Simulation summary

CuHfPd2 (I4/mmm) by rev-vdW-DF2 -> density of states within about 0.2 eV of the Fermi energy 0.379 states/eV per atom, Fermi velocity averaged over the Fermi surface 5.384 10⁵ m/s